fluorine-on-oxygen substitutional defect in InGaZnO4 (amorphous), host O site with Ga/Zn/In/In neighbours originally at 1.90/2.13/2.18/2.25 Å by DD-PBE0 (remark: a learned potential made the glass; not checked against measurements; one site in one model) → transition level (+/−) below Ec -0.17 eV